First-principles data

Hf3Co6Si2 (No. 229) was studied in DFT (r2SCAN), where its on-site magnetic moment m_Hf equals -0.16 μ_B and its on-site magnetic moment m_Co equals 0.96 μ_B.
Within DFT (r2SCAN), V4Rh3Pt2 (No. 12) is found to have a V–V nearest-neighbor distance of 2.59 angstrom, a V–Rh nearest-neighbor distance of 2.61 angstrom and a V–Pt nearest-neighbor distance of 2.63 angstrom.